Calculated properties

Q: What does r²SCAN give for LiSr3OsO6 [R-3c]?
A: The distance between the nearest osmium and oxygen atoms is 1.97 angstrom, the distance between the nearest lithium and oxygen atoms is 2.26 angstrom and the distance between the nearest strontium and oxygen atoms is 2.48 angstrom.

Q: What does r²SCAN give for Zr2CuAu [Pmma]?
A: The distance between the nearest copper and gold atoms is 2.81 angstrom, the distance between the nearest zirconium and gold atoms is 2.83 angstrom and the distance between the nearest zirconium and copper atoms is 2.84 angstrom.

Q: What does r2SCAN+rVV10 give for KNaTl2Br8 [I-4]?
A: The distance between the nearest thallium and bromine atoms is 2.61 angstrom, the distance between the nearest sodium and bromine atoms is 3.09 angstrom and the distance between the nearest potassium and bromine atoms is 3.22 angstrom.

Q: What does r2SCAN+rVV10 give for Cs6Au3H2Br [C2/m]?
A: The distance between the nearest cesium and hydrogen atoms is 3.17 angstrom, the distance between the nearest cesium and gold atoms is 3.46 angstrom and the distance between the nearest cesium and bromine atoms is 3.50 angstrom.

Q: What does r2SCAN+U give for CaO8V4 [C2/m]?
A: The distance between the nearest vanadium and oxygen atoms is 1.77 angstrom and the distance between the nearest calcium and oxygen atoms is 2.38 angstrom.

Task: estimate the r²SCAN result for Si3Y3Zn2 [Cmcm].
Answer: NN Si–Si separation 2.31 angstrom, distance between the nearest zinc and silicon atoms 2.38 angstrom and distance between the nearest yttrium and silicon atoms 2.91 angstrom

Q: What does r2SCAN+rVV10 give for AcCsPo2 [R-3m]?
A: The distance between the nearest actinium and polonium atoms is 3.42 angstrom and the distance between the nearest cesium and polonium atoms is 3.89 angstrom.

Task: estimate the r2SCAN+rVV10 result for Br6CsHRu [P-1].
Answer: distance between the nearest hydrogen and bromine atoms 1.70 angstrom, distance between the nearest ruthenium and bromine atoms 2.47 angstrom and distance between the nearest cesium and bromine atoms 3.58 angstrom

Q: What does r²SCAN give for SrAu2Zn3 [C2/m]?
A: The distance between the nearest gold and zinc atoms is 2.57 angstrom, the NN Zn–Zn separation is 2.58 angstrom and the distance between the nearest strontium and zinc atoms is 3.31 angstrom.

Task: estimate the r²SCAN result for Ba4CuRh3 [Pmm2].
Answer: distance between the nearest rhodium and copper atoms 2.46 angstrom, NN Rh–Rh separation 2.47 angstrom, distance between the nearest barium and rhodium atoms 3.04 angstrom and distance between the nearest barium and copper atoms 3.17 angstrom

Task: estimate the r²SCAN result for AlBiHf2Ni2 [I-42d].
Answer: distance between the nearest hafnium and nickel atoms 2.52 angstrom, distance between the nearest nickel and aluminum atoms 2.58 angstrom and distance between the nearest nickel and bismuth atoms 2.66 angstrom

Task: estimate the r2SCAN+rVV10 result for Ag3Br8Hf [C222].
Answer: distance between the nearest hafnium and bromine atoms 2.61 angstrom and distance between the nearest silver and bromine atoms 2.67 angstrom

Task: estimate the r²SCAN result for Al3Si4Sr2 [Cmce].
Answer: distance between the nearest aluminum and silicon atoms 2.50 angstrom and distance between the nearest strontium and silicon atoms 3.13 angstrom

Task: estimate the r²SCAN result for C3NO2Ti6 [C2/m].
Answer: distance between the nearest titanium and carbon atoms 2.08 angstrom, distance between the nearest titanium and nitrogen atoms 2.12 angstrom and distance between the nearest titanium and oxygen atoms 2.20 angstrom

Q: What does r²SCAN give for Ge2RbSr [Cmcm]?
A: The NN Ge–Ge separation is 2.54 angstrom, the distance between the nearest strontium and germanium atoms is 3.30 angstrom and the distance between the nearest rubidium and germanium atoms is 3.61 angstrom.

Task: estimate the r²SCAN result for HNa2O9P3 [P-1].
Answer: distance between the nearest hydrogen and oxygen atoms 1.05 angstrom, distance between the nearest phosphorus and oxygen atoms 1.48 angstrom and distance between the nearest sodium and oxygen atoms 2.26 angstrom